Simulation summary

| formula | space group | theory | formation enthalpy [eV per atom] |
|---|---|---|---|
| V3Ni5 | Cmmm | r2SCAN | -0.15 |
| CoO6ReSr2 | No. 14 | r2SCAN+U | -2.43 |
| KH2PO3S | Cm | r2SCAN | -1.63 |
| Au4Ca3Mg4 | No. 71 | r2SCAN | -0.66 |
| As2AuCuRb4 | No. 12 | r2SCAN+rVV10 | -0.50 |
| P2SbSe6Tl | No. 4 | r2SCAN+rVV10 | -0.26 |
| CGaSc2Y | No. 123 | r2SCAN | -0.70 |
| CuHfIn2 | No. 123 | r2SCAN | -0.16 |
| SrAg5Zn7 | Imm2 | r2SCAN | -0.07 |
| As3Mn | No. 62 | r2SCAN | -0.16 |
| BiIn4Sn4 | No. 139 | r2SCAN | 0.13 |
| I2ORu | No. 71 | r2SCAN+rVV10 | -0.48 |
| As2CaS4 | No. 1 | r2SCAN+rVV10 | -0.76 |
| N5Na3Si3 | No. 2 | r2SCAN | -0.96 |
| Tl2Ca2US6 | C2/m | r2SCAN+rVV10 | -1.50 |
| Ag8Al4Ca | No. 139 | r2SCAN | -0.18 |
| AsCHfTi | No. 186 | r2SCAN | -1.03 |
| B2BiO6Sr | No. 15 | r2SCAN | -2.31 |
| Cu3FeZr4 | No. 123 | r2SCAN | -0.11 |
| H8LaN4Na | No. 9 | r2SCAN | -0.57 |
| Ga3HfPt4Y2 | No. 115 | r2SCAN | -1.06 |
| ZnInON | Pmc21 | r2SCAN | -0.81 |
| IrNbPdTa | No. 47 | r2SCAN | -0.46 |
| Li4O4Pu | No. 12 | r2SCAN | -2.42 |